Computed values

r²SCAN predicts that an O atom (bonded to 1 Ga and 2 Zn at 1.80 to 1.94 Å) in amorphous Ga-Zn oxide (Ga:Zn = 1:1) (defect-free, quenched sample 8) (remark: such values missed their lab check; a learned potential made the glass) has a ¹⁷O quadrupolar coupling constant C_Q of 4.08 MHz and a quadrupole asymmetry parameter η of 0.46.
HSE06 on r²SCAN geometries predicts that an O atom (bonded to 2 In and 2 Ga; 2.78 Å from the defect) at interstitial H (charge -1; as H on metal; nearest metals Ga at 1.8 Å, In at 2.0 Å, In at 2.7 Å, Ga at 3.2 Å and In at 3.4 Å) in a-InGaO (In:Ga = 1:2) (remark: such values missed their lab check; a learned potential made the glass; usually not the lowest form at this charge) has a ¹⁷O quadrupolar coupling constant C_Q of -2.02 MHz.
LAK on r²SCAN geometries gives an O atom (bonded to 1 In and 2 Ga; 3.97 Å from the defect) at an O vacancy holding two H (charge 0; as two H on metals; the missing O was bonded to 4 In; nearest metals In at 2.1 Å, In at 2.2 Å, In at 2.4 Å, In at 2.6 Å and In at 3.8 Å) in amorphous In-Ga-Zn oxide (In:Ga:Zn = 3:1:1) (remark: such values missed their lab check; a learned potential made the glass; the structure isn't a minimum in HSE06) a ¹⁷O quadrupolar coupling constant C_Q of 4.32 MHz.
HSE06 on r²SCAN geometries gives an O atom (bonded to 3 Ga at 1.88 to 1.96 Å) in amorphous indium gallium zinc oxide with an atomic ratio of In:Ga:Zn = 2:3:1 (defect-free quenched configuration #6) (remark: such values missed their lab check; a learned potential made the glass) a ¹⁷O quadrupolar coupling constant C_Q of 6.27 MHz.
r²SCAN gives an O atom (bonded to 2 Ga and 1 Zn; 3.03 Å from the defect) at an O vacancy (charge 0; the missing O was bonded to 2 Ga and 1 Zn; nearest metals Ga at 1.5 Å, Ga at 1.5 Å, Zn at 2.3 Å, Ga at 2.9 Å and Ga at 3.3 Å) in a-GaZnO (Ga:Zn = 2:1) (remark: such values missed their lab check; a learned potential made the glass; the sign means little, as η is near 1) a ¹⁷O quadrupolar coupling constant C_Q of -4.64 MHz and a quadrupole asymmetry parameter η of 0.93.
LAK on r²SCAN geometries gives an O atom (bonded to 2 In and 2 Ga; 3.90 Å from the defect) at an O vacancy holding two H (charge +2; as one H on metal and a hydroxyl; the missing O was bonded to 2 In and 1 Zn; nearest metals In at 1.8 Å, Zn at 2.5 Å, Zn at 2.7 Å, In at 2.8 Å and Zn at 3.2 Å) in amorphous In-Ga-Zn oxide (In:Ga:Zn = 2:1:2) (remark: such values missed their lab check; a learned potential made the glass; the structure isn't a minimum in HSE06; includes a lasting rearrangement of the glass; the sign means little, as η is near 1) a ¹⁷O quadrupolar coupling constant C_Q of 1.49 MHz.
LAK on r²SCAN geometries predicts that an O atom (bonded to 3 In; 3.71 Å from the defect) at interstitial H (charge -1; as a hydroxyl; nearest metals Zn at 2.6 Å, Zn at 2.6 Å, In at 2.7 Å, In at 2.7 Å and Zn at 3.0 Å) in a-InZnO (In:Zn = 1:1) (remark: such values missed their lab check; a learned potential made the glass; it may ionize in a larger cell; metals trap two of the electrons, and in HSE06 such forms are almost never as stable as charge +1; includes a lasting rearrangement of the glass) has a ¹⁷O quadrupolar coupling constant C_Q of 4.39 MHz.
r²SCAN gives an O atom (bonded to 2 In and 1 Ga; 2.97 Å from the defect) at interstitial H (charge +1; as a hydroxyl; nearest metals In at 2.7 Å, Zn at 2.7 Å, Zn at 2.8 Å, In at 2.8 Å and In at 2.9 Å) in amorphous indium gallium zinc oxide with an atomic ratio of In:Ga:Zn = 4:1:1 (remark: such values missed their lab check; a learned potential made the glass) a ¹⁷O quadrupolar coupling constant C_Q of 4.91 MHz and a quadrupole asymmetry parameter η of 0.51.
HSE06 on r²SCAN geometries gives an O atom (bonded to 2 In and 2 Ga; 3.28 Å from the defect) at an O vacancy (charge 0; the missing O was bonded to 3 Ga; nearest metals Ga at 1.5 Å, Ga at 1.7 Å, Ga at 2.5 Å, Ga at 3.3 Å and Ga at 3.5 Å) in amorphous In-Ga-Zn oxide (In:Ga:Zn = 1:4:1) (remark: such values missed their lab check; a learned potential made the glass) a ¹⁷O quadrupolar coupling constant C_Q of 3.28 MHz.
LAK on r²SCAN geometries gives an O atom (bonded to 1 Ga and 3 Zn; 3.10 Å from the defect) at an O vacancy holding one H (charge +1; as H on metal; the missing O was bonded to 1 Ga and 3 Zn; nearest metals Ga at 1.9 Å, Zn at 2.0 Å, Zn at 2.5 Å, Zn at 2.6 Å and Zn at 3.5 Å) in a-GaZnO (Ga:Zn = 1:2) (remark: such values missed their lab check; a learned potential made the glass) a ¹⁷O quadrupolar coupling constant C_Q of -2.74 MHz.
HSE06 on r²SCAN geometries predicts that an O atom (bonded to 4 In; 2.30 Å from the defect) at an O vacancy (charge +2; the missing O was bonded to 3 In; nearest metals In at 2.3 Å, In at 2.5 Å, In at 3.0 Å, In at 3.6 Å and In at 3.7 Å) in a-InZnO (In:Zn = 5:1) (remark: such values missed their lab check; a learned potential made the glass; includes a lasting rearrangement of the glass) has a ¹⁷O quadrupolar coupling constant C_Q of 4.20 MHz.
r²SCAN predicts that an O atom (bonded to 1 In and 3 Ga at 1.95 to 2.33 Å) in a-InGaO (In:Ga = 1:1) (defect-free quenched configuration #5) (remark: such values missed their lab check; a learned potential made the glass) has a ¹⁷O quadrupolar coupling constant C_Q of 2.73 MHz and a quadrupole asymmetry parameter η of 0.50.